DFT results

formula & space group & system & functional & result & observed \\
\hline
NiAs-type CrTe & - & - & HSE06 hybrid DFT & density of states N(E) averaged over approximately E$_{F}$ ± 0.2 eV 0.229 states/eV per atom; spin polarization ratio near the Fermi energy 87.41 %; largest single-site spin moment (m$_{max}$) 3.870 μ_B & ordered moment 2.45 μB (NiAs type, for Cr) \\
SbNO & I2$_{1}$2$_{1}$2$_{1}$, #24 & under uniaxial strain of -3% in the [001] direction & DFT-LDA & calculated lowest direct band-gap energy E$_{dir}$ 1.406 eV & - \\